First-principles data

With derived from a calculation of effective masses (r2SCAN on HSE06+D3's structure, without spin-orbit coupling), we obtain for ordered In0.5Ga0.5Te (space group R3m) an electron–hole directional contrast (r2SCAN) of 9.4.